## Ti₆RuSi₁₁ (P1, #1), pair in the far arrangement
DFT (r2SCAN) results
d_min(Ru–Ru): 3.969 angstrom